According to HSE06 with spin–orbit coupling, InAs0.5P0.25Sb0.25/In0.8125Al0.1875P0.5625Sb0.4375 on InAs(001) has a band offset CBM(In0.8125Al0.1875P0.5625Sb0.4375) − CBM(InAs0.5P0.25Sb0.25) of 0.544 eV, a band offset VBM(InAs0.5P0.25Sb0.25) − VBM(In0.8125Al0.1875P0.5625Sb0.4375) of 0.097 eV, a theoretical bandgap of InAs0.5P0.25Sb0.25 of 0.223 eV and a theoretical bandgap of In0.8125Al0.1875P0.5625Sb0.4375 of 0.864 eV.

According to r2SCAN, crystalline Ta3ZrC4/ZrO2, with 2 O/nm² at the interface (remark: a learned potential made the glass; this method failed its lab check) has an eWF of 4.429 eV.

At the r2SCAN level, substitutional boron on the Si site at the CoSi2(111)/Si(111) interface, type-B orientation (1.95×10¹⁴ per cm²) (remark: another sort of site lies lower; the Fermi level reaches a band edge; a lone dopant may differ; an idealized interface; this method failed its lab check) shows an electron barrier height of 0.79 eV and a Schottky barrier height to p-type material, φBp of -0.01 eV.

At the r²SCAN+rVV10 level, Ce(111) on C(111) (diamond structure) (remark: this method failed its lab check) shows a work of separation W_sep of 2.38 J/m2, a Wad (capped at 2γ_metal) of 2.38 J/m2 and a wetting angle of 49 deg. In the lab, Ce on C (graphite) shows a work of adhesion of 1.53 J/m² (1363 K, liquid metal, contact angle).